Computed values

Crystal; Space group; Case; Theory; Remark; Result
one Cr adatom on H-terminated Ru(0001) with H in every fcc hollow; -; -; r2SCAN+rVV10; -; "d(ad–H), shortest, most stable site 1.98 angstrom; elevation above the unadsorbed surface's outermost atom at the energetically lowest site 1.15 angstrom; Bader charge at the most stable site 0.82 e; abs(ms) of the adatom from Hirshfeld partitioning, lowest-energy adsorption site 4.20 μ_B"
reaction dmbd* → CH3C(CH)C(CH2)CH3* + H* on Al/Ru-terminated RuAl(110); -; dmbd: 2,3-dimethylbutadiene; rev-vdW-DF2; this method missed its lab check; "ETS − EIS, with the adsorbed reactant as initial state 0.45 eV; apparent activation energy relative to the gas-phase reactant -1.82 eV"
fluorinated wurtzite ZnO(10-10) with 11.9 F per nm²; -; Cl atom (bonded to 2 Zn of the surface) of reacted HCl (split into Cl (on Zn) and H (on O)), coverage 0.75 × 10¹⁴ cm⁻²; HSE06 ΔSCF on r2SCAN+rVV10 geometries; "not checked against measurements; the surface is metastable, as it has a lower form; other products may be lower"; ΔBE(Cl 2p3/2) vs. Cl bonded to H in HCl(g) -1.55 eV
alpha-aluminium oxide; R-3c; Hf_Al–Zr_Al center, +1 charge state, S = 1/2, symmetry close to C3; PBEsol on HSE06 geometries; -; "sum of Al atomic spin populations 0.02 electrons; sum of Hf atomic spin populations 0.26 electrons; sum of O atomic spin populations 0.31 electrons; sum of Zr atomic spin populations 0.41 electrons"